ZrNi2Zn3 in P6/mmm by PET-OMat-S (machine-learned potential) → lowest optical phonon at the zone centre (negative if imaginary) 43.58 cm⁻¹
VCu3 in Pm-3m by DFT-PBEsol → lowest optical phonon at the zone centre (negative if imaginary) 166.8 cm⁻¹
Lu4Al3N7 in R3m by hybrid DFT (HSE06) → energy of formation -1.45 eV per atom
Sc4AsSb3 in Cmmm by hybrid DFT (HSE06) → volume 24.0 Å³ per atom